[r²SCAN ΔSCF on r²SCAN+rVV10 geometries] α-cristobalite SiO2(101) slab terminated by 2.4 Me3SiO and 2.4 OH groups per nm² of surface, C atom (in a molecule with no bond to the surface; bonded to 3 H and N; one of 4 alike) of intact adsorbed Zr(NEtMe)4, adsorbed at a surface density of 0.61 × 10¹⁴ per cm² (remark: its lab check passed, but had no case like this; one of several forms of this termination): binding energy E_b of the carbon 1s level with respect to the vacuum level of the surface without adsorbates (calibrated to one measured line) = 290.00 eV
[DD-r²SCAN] 4H-SiC, Ga replacing Si paired with a H interstitial defect, k configuration on the Si sublattice, M(q = -1) = 1 μ_B, M(q = -2) = 0 μ_B (remark: one charge is never the lowest (negative U); the pair isn't bound at some charges; such values missed their lab check): classical (Franck-Condon) emission energy for radiative electron capture at charge -1 = 0.94 eV, vertical excitation energy from the defect level to the CBM, initial charge state -2 = 2.43 eV, vertical emission energy for radiative capture of a hole by the defect in charge state -2 = 1.07 eV, E_abs for hole photoemission to the valence band from q = -1 (vertical) = 2.57 eV
[HSE06 (relaxed in HSE06)] interstitial O in amorphous In-Ga-Zn oxide (In:Ga:Zn = 2:1:2), at a site where it rests at charge 0 as a peroxide ion, with O bonded to Ga at 1.97 Å, In at 2.24 Å, and O bonded to Zn at 1.98 Å, Zn at 2.00 Å, Zn at 2.43 Å, Fermi level at the conduction band minimum, against ½O2 (remark: a learned potential made the glass; not checked against measurements, and a related check on crystals missed; one site in one model; a lower form exists): charged-state formation energy (q = -2) = -0.91 eV
[r²SCAN-D4//ωB97X-D3(BJ)] gas-phase dissociative ionization e⁻ + BPhCl2 → BCl2 + Ph⁺ + 2 e⁻ (remark: not checked against measurements): thermochemical threshold E_th(0 K) = 12.97 eV
[r²SCAN ΔSCF] non-crystalline In–Ga–Zn oxide with [In]:[Ga]:[Zn] = 3:1:1, O atom (neighbours Ga at 1.90 Å (which has 4 O), In at 2.08 Å (5 O), In at 2.19 Å (6 O); 2.47 Å from the defect) at interstitial H (charge -1; as H on metal; nearest metals Zn at 1.6 Å, Ga at 1.8 Å, In at 3.1 Å, In at 3.3 Å and In at 3.3 Å) (remark: not checked against measurements; a learned potential made the glass; usually not the lowest form at this charge; without the cell's charged background, about 0.2 eV higher per unit of positive charge): ΔBE(O 1s) relative to the O mean in the defect-free film = -0.63 eV
[LDA on r²SCAN+rVV10 geometries] 180° domain wall on (010) in polar orthorhombic (Pca21) Hf0.929Si0.071O2, tetragonal mode changing sign across the wall, no offset between polar layers, locally Pbca, one random occupation of a 168-site cell (remark: not checked against measurements): domain-wall energy = -8 mJ/m²
[BEEF-vdW on rev-vdW-DF2 geometries] bare Rh(111), ordered monolayer of the carboxylic acid C13H23F3O2 (R-COOH → RCOO* + ½ H2, R = 12,12,12-trifluorododecyl), 4.6 molecules per nm², 2 per cell (remark: this kind of calculation missed its lab check; such changes were mostly too negative): Φ_coated − Φ_uncoated = 0.29 eV
[RPBE] Fe_3 on clean ZrN(100), best structure from the search, no reaction with the substrate (remark: the same calculation in r2SCAN+rVV10 missed its lab check; its magnetic state differs between methods): per-atom dissociation energy of the supported cluster into isolated adatoms = 0.41 eV, energy cost of splitting off one atom as an isolated adatom = 0.56 eV, energy per atom above the bulk-metal reference = 1.51 eV, energy released per atom on forming the adsorbed cluster from free gas-phase atoms (positive if exothermic) = 2.76 eV